Calculated properties

Formula & Space group & Case & Theory & Remark & Result \\
\hline
PdAuIn₂ & #164 & (101̄0) facet, 10.9 Å thick & BEEF-vdW & - & density of states within about 0.2 eV of the Fermi energy 0.501 states/eV per atom \\
SrMg₂Au & #63 & (110) facet, 12.3 Å thick & DFT-PBEsol & - & vacuum work function 3.5 eV \\
Ti₄Co₃ & #176 & (0001) facet, 4.2 Å thick & DFT-PBEsol & - & vacuum work function 3.2 eV \\
K₂AgVS₄ & #70 & (010) facet, 12.8 Å thick & DFT-PBEsol & - & electron affinity (EA) 3.9 eV \\
Zr₈CO₃ & #12 & neutral C interstitial, 36-atom host supercell & r2SCAN+SOC & - & density of states within about 0.4 eV of the Fermi energy 0.480 states/eV per atom \\
Pd₆ZnSi & #139 & (100) facet, 10.1 Å thick & HSE03 & - & vacuum work function 4.9 eV \\
Ni₉Hf₄Ti₅ & #157 & - & SCAN & doubtful: it includes the strain energy of another functional's geometry & ΔEf -0.5 eV atom⁻¹ \\
Sr₄N₂BrI & #166 & neutral Sr vacancy (site 1 of 2), 32-atom supercell, elemental reference states & BEEF-vdW & doubtful: it includes the strain energy of another functional's geometry & formation enthalpy 3.9 eV \\
Y6In2N & Fm-3m & (111) surface, 11.1 Å film & DFT-PBEsol & - & surface energy 1.1 J m⁻² \\
Ge₆TeSe₅ & #8 & neutral interstitial He atom, 36-atom supercell, elemental reference states & DFT-PBEsol & - & formation enthalpy 1.1 eV \\
ZrPt₆Ag & #123 & - & DFT-PBEsol & - & density of states within about 0.4 eV of the Fermi energy 0.764 states/eV per atom \\
H₆NC₂OCl & #11 & Si substituting for N, site fraction 1/4 & r2SCAN+D4 & doubtful: it includes the strain energy of another functional's geometry & substitution energy E_sub 3.4 eV \\
Ba₂Ga₃Si & #187 & (112̄0) facet, 6.5 Å thick & SevenNet-l3i5 (machine-learned potential) & - & surface energy 0.5 J m⁻² \\
In₆Ga₂TeSe₇ & - & Cd substituting for In (site 3 of 6) in a sheet, site fraction 1/12 & DFT-r2SCAN & - & total spin magnetic moment of the cell 1 μB; largest atomic spin magnetic moment 0.116 μB \\
AlBiS₂ & #2 & - & MACE-MPA-0 (machine-learned potential) & - & mean atomic volume 22 A^3/atom \\
BaBi₄O₆Cl₂ & #139 & S substituting for Cl, site fraction 1/4 & DFT-r2SCAN & doubtful: it includes the strain energy of another functional's geometry & substitution energy E_sub 1.8 eV \\
Hf2Ta4Si3Ge & Amm2 & - & MS2 & doubtful: it includes the strain energy of another functional's geometry & ΔEf -0.6 eV atom⁻¹ \\
Ag₃AsS₄ & #31 & W substituting for Ag (site 2 of 2), site fraction 1/12 & DFT-r2SCAN & - & substitution energy E_sub -0.5 eV \\
Nb3Ru & P4/mmm & neutral Ru vacancy, 32-atom cell & DFT-r2SCAN & - & average outward relaxation of the first-neighbor shell around the defect -0.047 Å; maximum host-atom displacement 0.051 Å \\
CdSnAs₂ & #115 & neutral As vacancy, 32-atom supercell, elemental reference states & DFT (LDA) & doubtful & formation enthalpy 1.5 eV \\
Sr2Ag4TeS3 & Amm2 & - & PET-MAD-S 1.6+D3(BJ) (machine-learned potential) & - & frequency of the highest optical mode at Γ in the computed cell 277.0 cm⁻¹ \\
IrPt3Ge4 & Pm & neutral Pt vacancy (site 1 of 3), 32-atom cell & DFT-r2SCAN & - & density of states within about 0.4 eV of the Fermi energy 0.256 states/eV per atom \\
Y4Ga2SnGe3 & Cm & - & HSEsol & - & mean atomic volume 22 A^3/atom \\
PtGeS₂Se & #12 & P substituting for S (2-fold site), P doping level: 12.5% & MS-PBEl & - & total spin magnetic moment of the cell 1 μB; largest atomic spin magnetic moment 0.341 μB \\
Cu₆InSn & #187 & (112̄0) facet, 10.9 Å thick & DFT-PBEsol & - & density of states within about 0.2 eV of the Fermi energy 0.386 states/eV per atom \\
FeSeS & #14 & - & PBEsol+U & - & calculated energy gap 1.4 eV \\
Sc₃InAl₂N₆ & #47 & neutral Sc antisite on the In site, 48-atom supercell, elemental reference states & DFT-PBEsol & - & formation enthalpy -4.8 eV \\
CuGa2AsS2 & I-4m2 & Ge substituting for Ga, 1 in 10 & DFT-HSE06 & - & calculated gap between the highest occupied and lowest unoccupied levels 0.000 eV \\
Cu₂InAlO₄ & #44 & Ga substituting for In, site fraction 1/4 & DFT-PBEsol & - & calculated maximum bandgap in the neighbourhood of the Fermi energy 1.107 eV; calculated gap between the highest occupied and lowest unoccupied levels 1.107 eV \\
Au₅Ag & #38 & neutral Au vacancy (site 2 of 5), 36-atom simulation cell, Ag-rich chemical potentials & DFT-r2SCAN & - & formation enthalpy 0.5 eV \\
InSbTe₂ & - & S substituting for Te (5-fold site) in a sheet, site fraction 1/16 & DFT-r2SCAN & - & vacuum work function 4.0 eV \\
B₆P₂AsSb₃ & #156 & - & r2SCANh & - & calculated maximum bandgap in the neighbourhood of the Fermi energy 1.035 eV; calculated gap between the highest occupied and lowest unoccupied levels 1.035 eV \\